Formula	Space group	System	Method	Magnetic moment of Ga in the lowest-energy state [Bohr magnetons]	Relaxation volume in the lowest-energy state [Å³]	Closest Ga-Si contact in the lowest-energy structure [angstrom]	Closest Ga-Ta contact in the lowest-energy structure [angstrom]
Si$_{2}$Ta	P6$_{2}$22	Ga$_{i}$ diffusion	DFT (r2SCAN)	0	20.3	2.24	2.52